formula	theory	valence-band offset (LaYO3 minus MgO) [eV]	conduction-band offset (LaYO3 minus MgO) [eV]
rock-salt MgO(100) with an orthorhombic LaYO3(100) overlayer	r2SCAN+rVV10 with HSE06 band edges	-0.08	-0.42